Calculations on a dilute Mg solute in V2C (space group P-3m1) with r2SCAN yield a ΔH_sol(Mg on V site) of 2.16 eV, a V-site substitutional solution enthalpy of Mg at solute saturation of 2.16 eV, a misfit volume of substitutional magnesium on the vanadium sublattice of 4.0 Å³ and a binding energy between a vacancy and substitutional magnesium on the vanadium site of 1.09 eV.